DFT-r2SCAN run on CaCu2P2 (space group I4/mmm), point defect V_{Cu}[0], 25-atom cell finished: average outward breathing displacement of the defect's nearest neighbours = -0.018 Å, maximum host-atom displacement Δr_max = 0.072 Å